Calculations on an unsupported (111) nanosheet comprising 5 cationic layers of orthorhombic Pca21-HfO2 (polar axis along c, 4 O replaced by NH on each surface per 45 Å² cell) with r2SCAN+rVV10 (remark: not checked against measurements; includes the effect of the field from its faces' net charge) yield an excess stress per surface in the direction of the 7.11 Å cell edge (positive values tensile) of 1.48 N/m, an excess in-plane normal force per unit width per face perpendicular to the 7.11 Å cell edge (positive in tension) of 2.47 N/m and a per-face excess shear stress magnitude along the 7.11 Å cell vector of 0.40 N/m.